DFT results

Compound & Space group & System & Method & Remark & Energy relative to the P63mc (form 1) structure [meV/atom] \\
\hline
NaCl-type ZnS & - & - & rSCAN & doubtful: it includes the strain energy of another functional's geometry & 320.7 \\
moissanite-6H (SiC) & - & started as P63mc (form 2) & GFN1-xTB (tight binding) & - & -7.04 \\
Hg1 S1 & P63/mmc, no. 194 & - & MACE-MPA-0 (machine-learned potential) & - & 254.7 \\